Simulation summary

Q: What does DFT-r2SCAN give for the (110) surface plane of antiperovskite InSc$_3$N (outermost layer half a layer of Sc, subsurface ScInN)?
A: The direction-averaged surface stress (tensile positive) is 1.1 N/m.

Task: estimate the DFT-r2SCAN result for the (100) surface plane of orthorhombic WSnO$_4$ (outermost layer 2 O, subsurface 2 O and W).
Answer: direction-averaged surface stress (tensile positive) -0.2 N/m